The (10-10) surface of Sc3PdAl3Si2 (P-62m) (11.4 Å film) was studied in WC, where its electronic density of states near the Fermi level (within about 0.2 eV) equals 0.333 states/eV per atom.
A (110) slab of AgPtZrMg (F-43m) (4.6 Å thick) was studied in HSE06, where its electronic density of states near the Fermi level (within about 0.2 eV) equals 0.696 states/eV per atom.
Within PBEsol, a (10-10) slab of CoIrTa (P63/mmc) (11.0 Å thick) is found to have an electronic density of states near the Fermi level (within about 0.2 eV) of 0.728 states/eV per atom.
A (010) slab of Ga6Ag5Mg (C2/m) (8.8 Å thick) was studied in PBEsol (remark: doubtful), where its electronic density of states near the Fermi level (within about 0.2 eV) equals 0.354 states/eV per atom.
Within r²SCAN, a (001) slab of ZnRh2 (I4/mmm) (21.9 Å thick) is found to have an electronic density of states near the Fermi level (within about 0.2 eV) of 1.416 states/eV per atom.
Within PBEsol, the (101) surface of IrRh2Al3 (P4/mmm) (11.3 Å film) is found to have an electronic density of states near the Fermi level (within about 0.2 eV) of 0.309 states/eV per atom.
Ta2TiSi2 (P4/mbm) was studied in BEEF-vdW, where its electronic density of states near the Fermi level (within about 0.2 eV) equals 0.291 states/eV per atom.
A (10-10) slab of RhHfAs (P-62m) (17.2 Å thick) was studied in HSE06, where its electronic density of states near the Fermi level (within about 0.2 eV) equals 0.308 states/eV per atom.
A (110) slab of IrNbTaTi (F-43m) (13.4 Å thick) was studied in LDA, where its electronic density of states near the Fermi level (within about 0.2 eV) equals 0.912 states/eV per atom.
AgCrTi2 (P4/mmm) was studied in MS0, where its electronic density of states near the Fermi level (within about 0.2 eV) equals 0.820 states/eV per atom and its Fermi velocity averaged over the Fermi surface equals 3.199 10⁵ m/s.
A (100) slab of Bi2GaIn6 (C2/m) (9.2 Å thick) was studied in PBEsol, where its electronic density of states near the Fermi level (within about 0.2 eV) equals 0.526 states/eV per atom.
A (10-11) slab of Y2La3 (approximately 9 Å thick, {733} in cubic notation, with lutetium replacing the outermost yttrium) was studied in HSE06, where its electronic density of states near the Fermi level (within about 0.2 eV) equals 1.157 states/eV per atom.
The (110) surface of Ru2Co2CuAl5 (P4/mmm) (4.2 Å film) was studied in PBEsol, where its electronic density of states near the Fermi level (within about 0.2 eV) equals 1.194 states/eV per atom, its spin polarization near the Fermi level equals -41.22 % and its largest atomic spin magnetic moment equals 0.630 μ_B.
Within PBEsol, a (001) slab of Ir2Mo (I41/amd) (11.5 Å thick) is found to have an electronic density of states near the Fermi level (within about 0.2 eV) of 0.883 states/eV per atom.
Within r²SCAN, a (001) slab of Ca3Sr2Ba2 (P-1) (17.4 Å thick) is found to have an electronic density of states near the Fermi level (within about 0.2 eV) of 1.409 states/eV per atom.
ZnMo2 (P-3m1) was studied in LDA, where its electronic density of states near the Fermi level (within about 0.2 eV) equals 0.399 states/eV per atom and its Fermi velocity averaged over the Fermi surface equals 5.692 10⁵ m/s.
Within HSE06, a (11-20) slab of PtB (P-3m1) (9.2 Å thick) is found to have an electronic density of states near the Fermi level (within about 0.2 eV) of 0.193 states/eV per atom.
Within PBEsol, a (111) slab of AuCu3-type Tl3Y (Pm-3m) (5.4 Å thick) (remark: doubtful) is found to have an electronic density of states near the Fermi level (within about 0.2 eV) of 0.718 states/eV per atom.
A (10-11) slab of Sn2Cu2Mg2Sr (R-3m) (11.5 Å thick) was studied in HSE06, where its electronic density of states near the Fermi level (within about 0.2 eV) equals 0.276 states/eV per atom.
The (11-20) surface of Ag4Cu3Al (R3m) (4.2 Å film) was studied in LDA, where its electronic density of states near the Fermi level (within about 0.2 eV) equals 0.437 states/eV per atom.
Al5Cu2CoRu (Imm2) was studied in r²SCAN, where its electronic density of states near the Fermi level (within about 0.2 eV) equals 0.441 states/eV per atom, its spin polarization near the Fermi level equals 9.95 % and its largest atomic spin magnetic moment equals 1.775 μ_B.
Within r²SCAN, a (110) slab of NiKCs2F6 (Fm-3m) (12.5 Å thick) (remark: doubtful) is found to have an electronic density of states near the Fermi level (within about 0.2 eV) of 0.266 states/eV per atom, a spin polarization near the Fermi level of -2.89 % and a largest atomic spin magnetic moment of 2.113 μ_B.
A (100) slab of Al3Ti2 (I4/mmm) (7.0 Å thick) was studied in HSE06, where its electronic density of states near the Fermi level (within about 0.2 eV) equals 0.472 states/eV per atom.
Within PBEsol, a (001) slab of CuNi4Se8 (F-43m) (14.8 Å thick) is found to have an electronic density of states near the Fermi level (within about 0.2 eV) of 0.595 states/eV per atom.